DFT results

Task: estimate the r2SCAN result for Ca2Zn6In (space group P-3m1).
Answer: occupation n_3d per Zn atom 10, occupied Zn 3d band center relative to the Fermi level -7.56 eV, occupation n_5s per In atom 1.6, occupied In 5s band center relative to the Fermi level -5.86 eV, occupation n_5p per In atom 3.7 and occupied In 5p band center relative to the Fermi level -2.47 eV

Task: estimate the r2SCAN result for Th2Ru2Tl (space group Cmmm, orthorhombic).
Answer: DOS at EF 0.69 per eV per atom